{"compound": "Pb2Ti3O8", "space_group": "C2/m", "system": "(110) facet, 5.3 Å thick film", "method": "r2SCAN", "surface energy [J/m2]": 0.7}
{"compound": "TiTa2NbMo4", "space_group": "R-3m", "system": "(11-20) surface, 6.8 Å film", "method": "HSE12", "remark": "doubtful: it includes the strain energy of another functional's geometry", "surface energy [J/m2]": 2.9}
{"compound": "TiSi3C4", "space_group": "Cm", "system": "(010) surface, 6.3 Å film", "method": "r2SCAN", "surface energy [J/m2]": 2.3}
{"compound": "SrCa2Au3", "space_group": "P4/mmm", "system": "(110) facet, 12.9 Å thick film", "method": "PBEsol", "surface energy [J/m2]": 0.7}